DFT results

1. H abstraction from H2O2* by Me-amd* yielding OOH* and HMe-amd* on the (111) surface of rhodium, HMe-amd: N,N'-dimethylacetamidine, Me-amd: N,N'-dimethylacetamidinate: harmonic transition-state theory on RPBE//rev-vdW-DF2 (remark: a bond is so stretched that an adsorbate may be little more than its pieces; further bonds break past the saddle) log10 of the reverse rate constant in s⁻¹ at 300 °C, per site at unit coverages 13.1
2. surface reaction Al(CH3)I2_ads → Al(CH3)I_ads + I_ads on single-crystal Mo(110): harmonic transition-state theory on r2SCAN+rVV10//rev-vdW-DF2 (remark: the same calculation in rev-vdW-DF2 missed its lab check on barriers; an adsorbate has partly split; a pose with a barely broken bond is lower; the path may not begin at the reactant's pose) log10 of the reverse rate constant in s⁻¹ at 300 °C, per site at unit coverages -20.1
3. the reaction Si2H6* + Br* → SiH3SiH2* + HBr* on Si-terminated hexagonal MoSi2(10-11): harmonic transition-state theory on r2SCAN+rVV10//rev-vdW-DF2 (remark: the same calculation in rev-vdW-DF2 missed its lab check on barriers; a bond is so stretched that an adsorbate may be little more than its pieces) log10 of the reverse rate constant in s⁻¹ at 300 °C, per site at unit coverages 2.5
4. the reaction TaH3Cp2* → TaH3(Cp)* + (Cp)* on Si-terminated TaSi2(10-12): harmonic transition-state theory on r2SCAN+rVV10//rev-vdW-DF2 (remark: the same calculation in rev-vdW-DF2 missed its lab check on barriers; the surface itself rearranges; it probably has a faster way to split; DFT didn't follow the whole path) log10 of the reverse rate constant in s⁻¹ at 300 °C, per site at unit coverages -6.4
5. the reaction SiBr2I2* → SiBrI2* + Br* on Si-terminated C54-TiSi2(111): harmonic transition-state theory on RPBE//rev-vdW-DF2 (remark: the path may rise further; only an estimate, as no saddle converged; further bonds break past the saddle) log10 of the reverse rate constant in s⁻¹ at 300 °C, per site at unit coverages 1.0, log10 of the reactive sticking probability at 300 °C -12.6
6. reaction Ru(C6H6)(tmm)* → Ru(CH2C(CH)CH2)(C6H6)* + H* on Ru(0001) precovered with 12.6 O per nm², 1.59 nm² cell, tmm: trimethylenemethane: harmonic transition-state theory on rev-vdW-DF2 (remark: this method missed its lab check on clean surfaces' barriers; the barrier may be too low, as DFT didn't follow the whole path) log10 of the reverse rate constant in s⁻¹ at 300 °C, per site at unit coverages 6.3
7. Al(CH3)2Br* -> Al(CH3)2* + Br* on γ-TiAl(110) with Al termination: harmonic transition-state theory on rev-vdW-DF2 (remark: this method missed its lab check on barriers; a lower minimum than the products' lies just after the saddle) log10 of the reverse rate constant in s⁻¹ at 300 °C, per site at unit coverages 13.0